First-principles data

With r2SCAN+rVV10, we obtain for ThTe3 (P21/m) a calculated Kane energy at the minimum direct band gap of 0.00 eV.
With r2SCAN+rVV10, we obtain for RbCdSb (P63/mmc, hexagonal) a calculated Kane energy at the minimum direct band gap of 10.80 eV.